4H-silicon carbide, complex formed by a B dopant on a C site and a Cl dopant on a C site, 4H polytype, charge -2, C1 symmetry, local vibrational mode: the only one, mainly a stretch of Si-B by DFT-r2SCAN (remark: may lie within the host's longitudinal optical band) → Δω_harm (¹¹B→¹⁰B at defect B) 32.3 cm⁻¹, isotopic shift Δν in the harmonic approximation (³⁰Si relative to ²⁸Si at a site 1.86 Å from the B of the defect) -3.9 cm⁻¹